Formula & Space group & Case & Functional & Remark & Result \\
\hline
1T-Te$_{2}$Zr & P$\bar{3}$m1 & +0.8% [1$\bar{1}$00] uniaxial strain & r²SCAN+D3(BJ) & - & average DOS within approximately ±0.2 eV of the Fermi level 0.220 states/eV per atom; average Fermi velocity 3.790 10⁵ m/s; E$_{strain}$ 0.418 meV atom⁻¹; tension-positive uniaxial stress 0.555 GPa \\
ordered Ta$_{0.5}$Nb$_{0.5}$N & P$\bar{3}$m1 & +1.5% (11$\bar{2}$0) biaxial strain & MS-B86bl & - & average DOS within approximately ±0.2 eV of the Fermi level 0.230 states/eV per atom; E$_{strain}$ 9.004 meV atom⁻¹; average in-plane stress (tensile positive) 9.451 GPa \\
HfNi$_{2}$Si$_{2}$ & I4/mmm & +1.5% [100] uniaxial strain & PBEsol & - & average DOS within approximately ±0.2 eV of the Fermi level 0.506 states/eV per atom; E$_{strain}$ 1.550 meV atom⁻¹; tension-positive uniaxial stress 2.655 GPa \\
S$_{2}$Se$_{4}$Sn$_{2}$Ta & P3m1 & - & rev-vdW-DF2 & - & average DOS within approximately ±0.2 eV of the Fermi level 0.297 states/eV per atom \\
CoPt4Ni3 & I4/mmm & - & WC & - & average DOS within approximately ±0.2 eV of the Fermi level 1.414 states/eV per atom; spin polarization near E$_{F}$ -58.51 %; largest on-site spin moment 1.895 μ_B \\
Ge$_{4}$IrNiZr$_{2}$ & Pm & +3% [001] uniaxial strain & r2SCAN & - & average DOS within approximately ±0.2 eV of the Fermi level 0.326 states/eV per atom; E$_{strain}$ 5.978 meV atom⁻¹; tension-positive uniaxial stress 3.554 GPa \\
Ag$_{2}$HfRh$_{4}$Si & P4/mmm & - & WC & - & average DOS within approximately ±0.2 eV of the Fermi level 0.587 states/eV per atom \\
Ag$_{3}$NiPt$_{2}$ & C2/m & - & HSE06 & - & average DOS within approximately ±0.2 eV of the Fermi level 0.394 states/eV per atom \\
ordered YTa$_{0.5}$Nb$_{0.5}$Pb & P$\bar{4}$m2 & - & SCAN & - & average DOS within approximately ±0.2 eV of the Fermi level 0.920 states/eV per atom \\
AuCu$_{2}$GaSe$_{4}$ & I$\bar{4}$2m & +2% (100) biaxial strain & r2SCAN & doubtful: the average over energy may be far from the value at the Fermi level itself, and can even change the other way & average DOS within approximately ±0.2 eV of the Fermi level 0.602 states/eV per atom \\
Zr3NiO & Cmcm & - & r2SCAN & - & average DOS within approximately ±0.2 eV of the Fermi level 0.663 states/eV per atom \\
CoHf$_{5}$Ru$_{4}$ & P4/mmm & - & BLYP & - & average DOS within approximately ±0.2 eV of the Fermi level 0.433 states/eV per atom \\